First-principles data

At the optB88-vdW//rev-vdW-DF2 level, the reaction hfac* + H2O* → Hhfac* + OH* on Ru(0001) (Hhfac: hexafluoroacetylacetone (enol), hfac: hexafluoroacetylacetonate) (remark: the same calculation in rev-vdW-DF2 missed its lab check; a lower minimum lies just before the saddle) shows an activation barrier from the separately adsorbed reactants of 0.08 eV.